C2N2S2Se [#62] | N12 | average electron effective mass 0.82 m₀
elemental nitrogen [#194], +2% biaxial strain in the (0001) plane, other dimensions held | GLLB-SC (remark: doubtful: the differences between the cells may be largely numerical noise or rounding) | average electron effective mass 2.21 m₀
YSc3In2N6 [#38] | DFT (PBEsol) | average electron effective mass 0.38 m₀
Mg3Be2Se4Te [#160] | DFT (PBEsol) | average electron effective mass 0.19 m₀
coesite (silicon(IV) oxide) [#15], -0.8% biaxial strain in the (010) plane | DFT (PBEsol) | average electron effective mass 0.47 m₀ [observed: SiO2 (amorphous): electron mass 0.5 m_e (film, tunnelling effective mass, thermally grown thin oxide, Fowler-Nordheim tunnelling)]
ZrTiNi2Si2 [P-4m2] | WC (remark: doubtful) | average electron effective mass 0.73 m₀
GeHfO3 [Pm-3m], at 6 GPa | hybrid DFT (HSE06) | average electron effective mass 0.29 m₀
SrAg2SiS3Se [#1] | hybrid DFT (HSE06) | average electron effective mass 0.24 m₀
C5H9Br4Hg2NO2 [#1] | DFT-LDA | average electron effective mass 0.78 m₀
calcium dicarbide [#139], +3% biaxial strain in the (001) plane | DFT (PBEsol) | average electron effective mass 0.45 m₀
In5AlP6 [Pm], +2.25% biaxial strain in the (010) plane | DFT (r2SCAN) | average electron effective mass 0.09 m₀
AlGeTaO6 [#102], +1% uniaxial strain along [001] | BEEF-vdW | average electron effective mass 0.75 m₀
K6ZnCdH10 [I-42m], +2% biaxial strain in the (001) plane, other dimensions held | DFT (r2SCAN) | average electron effective mass 0.63 m₀
In2CS [#122] | DFT (PBEsol) | average electron effective mass 0.07 m₀
Na2PbSiSe4 [#121] | DFT (PBEsol) | average electron effective mass 0.44 m₀
Sn2P2O7 [P21/c], on the lattice of Cu2P2O7 | DFT (r2SCAN) | average electron effective mass 0.50 m₀